Q: What does GLLB-SC give for ordered Ge₀.₅Si₀.₅C [P4̄m2] (pressure: 4 GPa)?
A: The calculated smallest direct gap is 2.905 eV.

Task: estimate the HSE06 result for Ba₂YAg₅S₆ [C2/m] (+0.5% (010) biaxial strain).
Answer: calculated smallest direct gap 2.304 eV

Task: estimate the HSE06 result for Cs₂CaMg₂S₄ [C2/m].
Answer: calculated smallest direct gap 3.936 eV

Q: What does GAM give for ordered Cs₀.₅K₀.₅S [Imm2]?
A: The calculated smallest direct gap is 1.790 eV.